Simulation summary

| Compound | Space group | Case | measured | Functional | Remark | Result |
|---|---|---|---|---|---|---|
| tetragonal MnCsAs | P4/nmm | Li incorporated on the Mn sublattice, 1 in 8 | - | LDA | - | highest spin magnetic moment among all atomic sites 3.204 Bohr magnetons |
| cubic Ti₄P₃ | I4̄3d | As incorporated on the P sublattice, 1 in 12 | - | LDA | doubtful: it includes the strain energy of another functional's geometry | substitution energy 0.72 eV |
| rhombohedral GaTe | R3̄m | free-standing 2D crystal, 1 layer | GaTe (C2/m): ionisation energy 4.95 eV | r2SCAN+D3(BJ) | - | ionization potential (IP) 5.46 eV |
| rhombohedral Al₂PSb | R3̄m | - | - | r²SCAN | - | lattice parameter a 3.705 angstrom; c-axis length 19.71 angstrom; crystal density 4.394 g/cm^3; mean NN distance 2.624 angstrom; mean separation ⟨d⟩ between phosphorus and its 6 closest neighbors 2.543 angstrom |
| monoclinic Cd₄SeSTe₂ | Pm | - | - | MACE-MPA-0 (machine-learned potential) | - | enthalpy of formation -0.53 eV per atom |
| monoclinic Al₂Cu₉Y₃ | C2/m | - | - | rMS-RPBEl | - | mean density of states in a window of roughly ±0.4 eV centred on EF 0.512 states/eV per atom |
| In₃Yb | - | (111)-oriented film, about 8 Å thick, with Pb for the outermost In | - | HSE | doubtful | electron work function 3.77 eV |
| AuSb | Fm-3m | neutral Sb vacancy, 32-atom cell, Sb-rich | - | r²SCAN | - | E_f 1.07 eV |